Calculated properties

Hf₄WN₅ [I4/mmm] by LAK (remark: doubtful: it includes the strain energy of another functional's geometry) → formation energy -1.40 eV per atom
AgIn₂ [Fm3̄m] by AM05 → formation energy 0.01 eV per atom
ordered CdSe₀.₂Te₀.₈ [I4/mmm] by PBE → formation energy -0.32 eV per atom
wurtzite GaAs [P6₃mc] by LDA → formation energy -0.31 eV per atom; vs observed: GaAs (F-43m): formation enthalpy = -17 kcal/mol (298 K)